Computed values

Q: What does rev-vdW-DF2 give for Mo(N(CH3)2)4 adsorbed on Mo(110) precovered with 11.4 O per nm² (cell cross-section 1.75 nm^2) (remark: this method missed its lab check on clean surfaces; includes a transfer of charge that depends on the cell, and is probably overstated; an adsorbed state may be short-lived; it may split as it lands; the layer has a lower arrangement that the search missed)?
A: The energy of adsorption (negative = exothermic) is -2.20 eV.

Q: What does rev-vdW-DF2//r2SCAN+rVV10 give for BCl₃ adsorbed at the a-SiO₂ surface with an F density of 4.1 per nm² (not dissociated, surface concentration 0.69E14 cm-2) (remark: not checked against measurements; one small patch, and a learned potential made the glass; the surface is metastable, as it has a lower form; at best metastable, as a reacted form is lower in r2SCAN+rVV10)?
A: The adsorption energy, defined as E(adsorbate/surface) − E(surface) − E(free adsorbate) is -0.41 eV.

Q: What does rev-vdW-DF2//r2SCAN+rVV10 give for Zr(NEt2)4 adsorbed on hydroxylated α-Al2O3(0001), with 15.3 bridging OH per nm² (not dissociated, surface concentration 0.73E14 cm-2) (remark: not checked against measurements)?
A: The adsorption energy, defined as E(adsorbate/surface) − E(surface) − E(free adsorbate) is -0.97 eV.

Task: estimate the rev-vdW-DF2 result for BuPO3H2 adsorbed on bare Co(0001) (coverage 0.68 per nm², intact) (remark: the same calculation in r2SCAN+rVV10 missed its lab check).
Answer: adsorption energy, defined as E(adsorbate/surface) − E(surface) − E(free adsorbate) -1.27 eV

Q: What does r2SCAN+rVV10 give for HexSH adsorbed on hydroxylated monoclinic ZrO2(-111), with 4.5 bridging OH per nm² (not dissociated, surface concentration 0.75E14 cm-2) (remark: not checked against measurements; at best metastable, as a reacted form is lower in r2SCAN+rVV10)?
A: The adsorption energy, defined as E(adsorbate/surface) − E(surface) − E(free adsorbate) is -1.24 eV.

Task: estimate the r2SCAN+rVV10 result for Si2Cl6 adsorbed on hydroxylated anatase TiO2(001), with 4.7 terminal OH per nm² (coverage 0.78 per nm², intact) (remark: not checked against measurements; the real surface's reconstruction is left out).
Answer: adsorption energy, defined as E(adsorbate/surface) − E(surface) − E(free adsorbate) -0.99 eV

Q: What does ωB97M-V//r2SCAN+rVV10 give for ClF₃ adsorbed on Cl-terminated Si(100)-(2×1) with one Cl per dimer atom (not dissociated, surface concentration 0.85E14 cm-2) (remark: not checked against measurements; at best metastable, as a reacted form is lower in r2SCAN+rVV10)?
A: The adsorption energy, defined as E(adsorbate/surface) − E(surface) − E(free adsorbate) is -0.22 eV.

Task: estimate the vdW-DF2 result for SiH2(NHtBu)2 adsorbed on Ru(0001), with a quarter layer of O in hcp hollows (2×2) (not dissociated, surface concentration 0.57E14 cm-2) (remark: not checked against measurements; at best metastable, as a reacted form is lower in r2SCAN+rVV10).
Answer: adsorption energy, defined as E(adsorbate/surface) − E(surface) − E(free adsorbate) -1.28 eV

Q: What does rev-vdW-DF2 give for TiBr₄(ads) on the mixed Si–Ti termination of C54-TiSi₂(131) (unit cell edges a < b < c) (remark: this method missed its lab check; some starts fell apart, so it may be short-lived)?
A: The energy of adsorption (negative = exothermic) is -3.56 eV and the formation energy E_f with respect to solid titanium and gaseous HBr and H₂ is -8.45 eV.

Q: What does r2SCAN+rVV10//rev-vdW-DF2 give for SiH3OC(CF3)(CHC(CF3)(O)) adsorbed on Rh(211) (remark: the same calculation in rev-vdW-DF2 missed its lab check; some starts fell apart, so it may be short-lived; the slab's lower magnetic state isn't used)?
A: The energy of adsorption (negative = exothermic) is -3.01 eV and the E_form relative to H₂O, CH₄, SiH₄, HF and H₂ gases is 7.30 eV.

Q: What does RPBE-D3//r2SCAN+rVV10 give for Si2H6 adsorbed on 4H-SiC(0001), with one H on each top Si atom (coverage 1.02 per nm², intact) (remark: not checked against measurements)?
A: The adsorption energy, defined as E(adsorbate/surface) − E(surface) − E(free adsorbate) is -0.24 eV.

Q: What does RPA+rSE@PBEsol//r2SCAN+rVV10 give for HCl adsorbed at the a-HfO₂ surface with an F density of 6.7 per nm² (not dissociated, surface concentration 0.84E14 cm-2) (remark: not checked against measurements; one small patch, and a learned potential made the glass; the surface is metastable, as it has a lower form; at best metastable, as a reacted form is lower in r2SCAN+rVV10)?
A: The adsorption energy, defined as E(adsorbate/surface) − E(surface) − E(free adsorbate) is -0.60 eV.

Task: estimate the HSE06-D3//r2SCAN+rVV10 result for MgCp2 adsorbed on β-Si3N4(0001) with 6.0 OH and 6.0 NH per nm² (not dissociated, surface concentration 0.67E14 cm-2) (remark: not checked against measurements; the surface is metastable, as it has a lower form).
Answer: adsorption energy, defined as E(adsorbate/surface) − E(surface) − E(free adsorbate) -0.65 eV

Task: estimate the r2SCAN+rVV10//rev-vdW-DF2 result for Al/Rh-terminated RhAl(110) with adsorbed CH₃CH₂CH₂CH₃ (remark: the same calculation in rev-vdW-DF2 missed its lab check).
Answer: energy of adsorption (negative = exothermic) -0.60 eV and formation energy relative to CH₄(g) and H₂(g) 1.61 eV

Q: What does optB88-vdW//rev-vdW-DF2 give for Hf/N-terminated HfN(100) with adsorbed (CH₃)₂NNH₂ (remark: the same calculation in rev-vdW-DF2 missed its lab check; the program warned about an electronic state)?
A: The energy of adsorption (negative = exothermic) is -1.54 eV and the E_f [CH₄(g)/NH₃(g)/H₂(g) reference] is 1.84 eV.

Task: estimate the RPBE-D3//r2SCAN+rVV10 result for HNEtMe adsorbed on Si0.5Ge0.5(100)-(2×1), with one H on each dimer atom (not dissociated, surface concentration 0.82E14 cm-2) (remark: not checked against measurements; one random arrangement of the alloy).
Answer: adsorption energy, defined as E(adsorbate/surface) − E(surface) − E(free adsorbate) -0.33 eV

Task: estimate the ωB97M-V//r2SCAN+rVV10 result for SiMe3(NMe2) adsorbed on Ge(100)-(2×1), with one H on each dimer atom (not dissociated, surface concentration 0.78E14 cm-2) (remark: not checked against measurements).
Answer: adsorption energy, defined as E(adsorbate/surface) − E(surface) − E(free adsorbate) -0.53 eV

Task: estimate the optB88-vdW//rev-vdW-DF2 result for SiH₄(ads) on Mo₅Si₃(110) with Si termination (remark: the same calculation in rev-vdW-DF2 missed its lab check; some starts fell apart, so it may be short-lived).
Answer: energy of adsorption (negative = exothermic) -1.00 eV

Q: What does rev-vdW-DF2 give for adsorbed SiH₄ on clean RuO₂(110) (not dissociated, surface concentration 0.85E14 cm-2) (remark: the same calculation in r2SCAN+rVV10 missed its lab check; at best metastable, as a reacted form is lower in r2SCAN+rVV10)?
A: The adsorption energy, defined as E(adsorbate/surface) − E(surface) − E(free adsorbate) is -0.94 eV.

Q: What does r2SCAN+rVV10//rev-vdW-DF2 give for Al/Ni-terminated NiAl(110) with adsorbed CH₃CH(CH₃)NCH₂ (remark: the same calculation in rev-vdW-DF2 missed its lab check)?
A: The energy of adsorption (negative = exothermic) is -1.40 eV and the E_f [CH₄(g)/NH₃(g)/H₂(g) reference] is 3.31 eV.

Q: What does rev-vdW-DF2 give for ethanethiol adsorbed on clean TiN(100) (not dissociated, surface concentration 0.86E14 cm-2) (remark: the same calculation in r2SCAN+rVV10 missed its lab check)?
A: The adsorption energy, defined as E(adsorbate/surface) − E(surface) − E(free adsorbate) is -0.76 eV.

Q: What does RPBE give for N₂ on a (2×1)-O overlayer at threefold hollows on W(110), θ_O = 1/2 ML (not dissociated, surface concentration 0.88E14 cm-2) (remark: not checked against measurements)?
A: The adsorption energy, defined as E(adsorbate/surface) − E(surface) − E(free adsorbate) is 0.10 eV.

Q: What does RPBE-D3//r2SCAN+rVV10 give for HF on GaN(101̄0) with full NH₂ coverage of the top Ga atoms and full H coverage of the top N atoms (one per atom) (not dissociated, surface concentration 1.01E14 cm-2) (remark: not checked against measurements; at best metastable, as a reacted form is lower in r2SCAN+rVV10)?
A: The adsorption energy, defined as E(adsorbate/surface) − E(surface) − E(free adsorbate) is -0.55 eV.

Q: What does RPBE//rev-vdW-DF2 give for SiH2F2 adsorbed on Ni/Si-terminated NiSi(010) (axes b < a < c) (remark: the same calculation in rev-vdW-DF2 missed its lab check)?
A: The energy of adsorption (negative = exothermic) is -0.21 eV and the E_f [HF(g)/SiH₄(g)/H₂(g) reference] is -2.43 eV.

Q: What does rev-vdW-DF2 give for adsorbed CHF₃ on clean RuAl(110) (not dissociated, surface concentration 1.00E14 cm-2) (remark: the same calculation in r2SCAN+rVV10 missed its lab check)?
A: The adsorption energy, defined as E(adsorbate/surface) − E(surface) − E(free adsorbate) is -0.19 eV.

Q: What does r2SCAN+rVV10//rev-vdW-DF2 give for adsorbed cyclo-CH(SiH₃)CHCHCHCH on hexagonal MoSi₂(101̄1) with Si termination (remark: the same calculation in rev-vdW-DF2 missed its lab check)?
A: The energy of adsorption (negative = exothermic) is -1.36 eV and the E_f [SiH₄(g)/CH₄(g)/H₂(g) reference] is 5.40 eV.

Q: What does r2SCAN+rVV10//rev-vdW-DF2 give for C2H6 adsorbed on Si/Ti-terminated Ti5Si3(0001) (remark: the same calculation in rev-vdW-DF2 missed its lab check; run without spin, with rev-vdW-DF2's change with spin added; the program warned about an electronic state)?
A: The energy of adsorption (negative = exothermic) is -0.42 eV and the formation energy relative to CH₄(g) and H₂(g) is 0.38 eV.

Q: What does rev-vdW-DF2 give for CpH adsorbed on Si-terminated NiSi2(111) (remark: this method missed its lab check)?
A: The energy of adsorption (negative = exothermic) is -1.46 eV and the formation energy relative to CH₄(g) and H₂(g) is 4.54 eV.